DFT results

crystal; system; theory; remark; core-level Si 2p binding-energy shift (relative to the same atom without the defect) [eV]
(001)Si/SiO2 structure (model no. 2); "Si atom (bonded to 1 O at 1.68 Å and 3 Si at 2.34 to 2.40 Å; 2.0 Å from the defect's centre; 2.7 Å into the Si from the interface) at a regular Si-Si bond with added Cl (charge +1; 1.5 Å into the Si from the interface) in a stack"; HSE06 ΔSCF; "atoms' shifts narrowly missed their lab check; one small model of the interface; the named bond stays whole, and another breaks; the frozen core made Si's shifts 12% too large in test molecules"; 0.56